Relaxed structures from a DFT study of the step O-SiMe3* + AlMe3 → O-AlMe2* + SiMe4 (earlier: SiMe3(NMe2) binds at O-H and loses NMe2 as HNMe2) on α-cristobalite SiO2(101) with 4.9 single silanols per nm²

They can include metastable forms, forms that only their symmetry keeps from distorting, and reference structures, such as a clean host or a free molecule. Many lattices were held, and may come from another functional. Learned potentials proposed many of the starting structures, and made any amorphous part.

A slab (1 Al, 2 C, 21 H, 64 O and 32 Si atoms), relaxed in r2SCAN+rVV10 with the first 40 atoms held:
120
Lattice="12.8567 0 0 -2.0524 12.6918 0 0 0 21" pbc="T T F"
H 7.08 2.814 4.75
H 3.353 5.987 4.75
H -0.375 9.16 4.75
H 8.755 12.333 4.75
H 1.73 0.184 5.224
H 10.859 3.357 5.224
H 7.132 6.53 5.224
H 3.405 9.703 5.224
O 5.86 1.102 6.082
Si 6.589 2.542 6.105
O 2.133 4.275 6.082
Si 2.862 5.715 6.105
O 11.262 7.448 6.082
Si -0.866 8.888 6.105
O 7.535 10.621 6.082
Si 8.264 12.061 6.105
O 9.266 0.518 6.524
O 5.539 3.691 6.524
O 1.812 6.864 6.524
O 10.942 10.037 6.524
Si 2.254 0.294 6.593
O 0 2.816 6.648
Si 11.383 3.467 6.593
O 9.129 5.989 6.648
Si 7.656 6.64 6.593
O 5.402 9.162 6.648
Si 3.929 9.813 6.593
O 1.675 12.335 6.648
O 2.383 1.84 7.04
O 11.512 5.013 7.04
O 7.785 8.186 7.04
O 4.058 11.358 7.04
Si 5.232 0.017 7.095
Si 1.505 3.19 7.095
Si 10.634 6.363 7.095
Si 6.907 9.536 7.095
O 7.806 2.577 7.164
O 4.078 5.75 7.164
O 0.351 8.923 7.164
O 9.48 12.096 7.164
Si 9.106 1.719 7.608
O 10.409 2.673 7.619
Si 5.378 4.895 7.608
O 6.683 5.847 7.617
Si 1.645 8.063 7.599
O 2.956 9.013 7.618
Si 10.784 11.238 7.606
O -0.775 12.2 7.614
O 5.236 0.663 8.576
O 1.528 3.838 8.569
O 10.643 7.002 8.575
O 6.972 10.157 8.58
O 8.91 1.153 9.116
O 5.181 4.367 9.126
O 1.397 7.466 9.077
O 10.623 10.659 9.104
Si 4.556 0.403 10.017
O 0.047 2.179 9.968
Si 0.839 3.592 10.001
O 9.21 5.331 10.007
Si 9.982 6.761 10.024
O 5.494 8.488 9.981
Si 6.307 9.89 10.016
O 1.736 11.676 9.982
O -0.179 4.799 10.33
O 5.27 11.105 10.302
O 3.566 1.619 10.391
O 8.961 7.964 10.367
Si 1.896 7.677 10.601
Si -1.761 10.885 10.642
Si 9.386 1.352 10.656
Si 5.638 4.559 10.671
O 3.368 7.026 10.768
O 10.861 0.758 10.905
O 7.113 3.957 10.905
O -0.299 10.274 10.928
O 2.054 9.234 10.968
O -1.657 12.461 10.989
O 5.757 0.415 11.12
Si 12.414 1.137 11.12
O 9.459 2.91 11.064
O 1.995 3.608 11.13
O 5.73 6.114 11.123
O 11.15 6.787 11.142
Si 4.877 7.485 11.093
Si 8.663 4.314 11.153
O 7.424 9.909 11.179
Si 1.263 10.642 11.164
Si 5.02 12.238 11.413
Si 3.314 2.76 11.52
Si -0.4 5.906 11.496
Si 8.786 9.084 11.537
O 8.343 0.516 11.596
O 4.595 3.746 11.603
O 0.88 6.894 11.59
O 10.011 10.134 11.572
O 4.996 8.345 12.482
O -0.204 1.832 12.577
O 8.866 5.012 12.611
O 1.645 11.289 12.565
H 4.999 10.471 12.823
O 4.632 11.378 12.807
H 0.7 1.771 12.922
H 9.775 5.051 12.941
O -0.747 5.166 12.904
O 2.923 2.108 12.953
H -0.403 4.274 13.036
H 8.473 7.449 13.025
O 8.663 8.393 12.99
H 4.541 8.035 13.272
H 3.538 1.51 13.397
Al 2.897 11.357 13.785
H 5.391 1.227 14.064
H 2.739 8.815 14.16
C 5.046 0.397 14.698
C 3.103 9.663 14.756
H 4.133 9.451 15.073
H 4.111 0.707 15.182
H 5.783 0.34 15.509
H 2.504 9.656 15.673

A slab (1 Al, 2 C, 21 H, 64 O and 32 Si atoms), relaxed in rev-vdW-DF2 with the first 40 atoms held:
120
Lattice="12.8567 0 0 -2.0524 12.6918 0 0 0 21" pbc="T T F"
H 7.08 2.814 4.75
H 3.353 5.987 4.75
H -0.375 9.16 4.75
H 8.755 12.333 4.75
H 1.73 0.184 5.224
H 10.859 3.357 5.224
H 7.132 6.53 5.224
H 3.405 9.703 5.224
O 5.86 1.102 6.082
Si 6.589 2.542 6.105
O 2.133 4.275 6.082
Si 2.862 5.715 6.105
O 11.262 7.448 6.082
Si -0.866 8.888 6.105
O 7.535 10.621 6.082
Si 8.264 12.061 6.105
O 9.266 0.518 6.524
O 5.539 3.691 6.524
O 1.812 6.864 6.524
O 10.942 10.037 6.524
Si 2.254 0.294 6.593
O 0 2.816 6.648
Si 11.383 3.467 6.593
O 9.129 5.989 6.648
Si 7.656 6.64 6.593
O 5.402 9.162 6.648
Si 3.929 9.813 6.593
O 1.675 12.335 6.648
O 2.383 1.84 7.04
O 11.512 5.013 7.04
O 7.785 8.186 7.04
O 4.058 11.358 7.04
Si 5.232 0.017 7.095
Si 1.505 3.19 7.095
Si 10.634 6.363 7.095
Si 6.907 9.536 7.095
O 7.806 2.577 7.164
O 4.078 5.75 7.164
O 0.351 8.923 7.164
O 9.48 12.096 7.164
Si 9.107 1.714 7.63
O 10.418 2.674 7.65
Si 5.379 4.891 7.63
O 6.692 5.848 7.649
Si 1.646 8.059 7.621
O 2.965 9.013 7.65
Si 10.784 11.233 7.627
O -0.766 12.2 7.645
O 5.237 0.668 8.591
O 1.531 3.849 8.579
O 10.646 7.015 8.585
O 6.98 10.167 8.591
O 8.9 1.138 9.146
O 1.382 7.452 9.107
O 10.602 10.644 9.132
O 5.168 4.35 9.155
Si 4.55 0.401 10.041
O 0.055 2.158 9.986
Si 0.833 3.593 10.017
O 9.215 5.317 10.022
Si 9.976 6.766 10.041
O 5.497 8.474 9.994
Si 6.302 9.895 10.033
O 1.739 11.655 10.006
O -0.213 4.796 10.341
O 5.242 11.109 10.308
O 3.536 1.617 10.412
O 8.929 7.965 10.382
Si 1.906 7.65 10.637
Si 9.401 1.329 10.693
Si 5.652 4.535 10.707
Si -1.752 10.858 10.677
O 3.383 6.968 10.786
O 10.878 0.7 10.93
O 7.129 3.899 10.928
O -0.29 10.204 10.939
O 2.101 9.213 11.02
O -1.605 12.441 11.038
O 9.513 2.895 11.111
Si 4.891 7.465 11.123
O 5.747 0.433 11.169
Si 12.435 1.115 11.158
O 1.988 3.64 11.164
Si 8.681 4.295 11.188
O 5.777 6.099 11.168
O 11.143 6.815 11.178
O 7.41 9.934 11.221
Si 1.27 10.617 11.205
Si -0.417 5.898 11.533
Si 5.01 12.229 11.454
Si 3.299 2.759 11.56
O 0.888 6.871 11.648
Si 8.768 9.077 11.58
O 10.014 10.122 11.633
O 8.35 0.503 11.653
O 4.605 3.731 11.664
O 4.994 8.341 12.521
O -0.196 1.828 12.623
O 1.618 11.278 12.62
O 8.871 5.01 12.655
H 4.973 10.417 12.832
O 4.622 11.343 12.848
O -0.795 5.141 12.941
H 0.719 1.77 12.971
O 2.878 2.106 13
H 9.789 5.026 12.997
O 8.624 8.367 13.037
H -0.468 4.229 13.057
H 8.478 7.404 13.056
H 4.558 8.002 13.323
H 3.501 1.513 13.462
Al 2.874 11.334 13.861
H 5.375 1.217 14.115
H 2.725 8.775 14.226
C 5.033 0.39 14.767
C 3.073 9.63 14.835
H 4.108 9.43 15.171
H 4.089 0.7 15.253
H 5.777 0.341 15.582
H 2.454 9.619 15.749

A slab (1 Al, 2 C, 21 H, 64 O and 32 Si atoms), relaxed in PBEsol with the first 40 atoms held:
120
Lattice="12.8567 0 0 -2.0524 12.6918 0 0 0 21" pbc="T T F"
H 7.08 2.814 4.75
H 3.353 5.987 4.75
H -0.375 9.16 4.75
H 8.755 12.333 4.75
H 1.73 0.184 5.224
H 10.859 3.357 5.224
H 7.132 6.53 5.224
H 3.405 9.703 5.224
O 5.86 1.102 6.082
Si 6.589 2.542 6.105
O 2.133 4.275 6.082
Si 2.862 5.715 6.105
O 11.262 7.448 6.082
Si -0.866 8.888 6.105
O 7.535 10.621 6.082
Si 8.264 12.061 6.105
O 9.266 0.518 6.524
O 5.539 3.691 6.524
O 1.812 6.864 6.524
O 10.942 10.037 6.524
Si 2.254 0.294 6.593
O 0 2.816 6.648
Si 11.383 3.467 6.593
O 9.129 5.989 6.648
Si 7.656 6.64 6.593
O 5.402 9.162 6.648
Si 3.929 9.813 6.593
O 1.675 12.335 6.648
O 2.383 1.84 7.04
O 11.512 5.013 7.04
O 7.785 8.186 7.04
O 4.058 11.358 7.04
Si 5.232 0.017 7.095
Si 1.505 3.19 7.095
Si 10.634 6.363 7.095
Si 6.907 9.536 7.095
O 7.806 2.577 7.164
O 4.078 5.75 7.164
O 0.351 8.923 7.164
O 9.48 12.096 7.164
Si 9.109 1.716 7.625
O 10.416 2.674 7.637
Si 5.38 4.895 7.628
O 6.691 5.848 7.635
Si 1.646 8.061 7.614
O 2.962 9.012 7.638
Si 10.786 11.236 7.622
O -0.767 12.199 7.633
O 5.229 0.651 8.594
O 1.535 3.839 8.578
O 10.649 7.001 8.585
O 6.978 10.148 8.595
O 8.918 1.16 9.149
O 1.381 7.466 9.101
O 10.611 10.676 9.135
O 5.191 4.397 9.17
Si 4.554 0.395 10.048
O 0.048 2.155 9.975
Si 0.833 3.581 10.009
O 9.192 5.322 10.014
Si 9.972 6.755 10.034
O 5.474 8.482 10.004
Si 6.304 9.883 10.037
O 1.726 11.664 10.03
O -0.208 4.786 10.321
O 5.264 11.109 10.307
O 3.56 1.622 10.42
O 8.945 7.967 10.364
Si 1.867 7.663 10.639
Si 9.378 1.358 10.705
Si 5.625 4.59 10.734
Si 11.078 10.887 10.687
O 3.345 7.006 10.812
O 10.859 0.772 10.985
O 7.103 3.989 11.006
O 2.038 9.219 11.034
O -0.318 10.257 10.973
O 9.445 2.918 11.131
Si 4.844 7.514 11.149
O -1.66 12.461 11.074
O 5.755 0.421 11.162
Si 12.422 1.155 11.178
O 1.982 3.624 11.155
Si 8.667 4.34 11.213
O 5.711 6.144 11.226
O 11.132 6.789 11.172
O 7.408 9.902 11.223
Si 1.246 10.637 11.228
Si -0.43 5.872 11.516
Si 5.014 12.219 11.452
O 8.339 0.506 11.648
Si 3.298 2.762 11.556
O 0.858 6.861 11.636
Si 8.771 9.058 11.571
O 9.993 10.125 11.621
O 4.58 3.755 11.66
O 4.926 8.437 12.517
O -0.159 1.902 12.615
O 1.618 11.278 12.641
O 8.943 5.07 12.655
H 4.912 10.37 12.77
O 4.62 11.324 12.831
H 0.776 1.858 12.922
O -0.813 5.092 12.906
H 9.887 5.071 12.934
O 2.869 2.113 12.993
H -0.511 4.162 12.979
H 8.599 7.351 13.013
O 8.632 8.328 13.012
H 4.429 8.161 13.311
H 3.488 1.518 13.464
Al 2.897 11.346 13.849
H 5.331 1.241 14.084
H 2.727 8.793 14.261
C 5.004 0.407 14.736
C 3.117 9.655 14.837
H 4.161 9.449 15.14
H 4.034 0.681 15.196
H 5.726 0.402 15.574
H 2.533 9.665 15.775
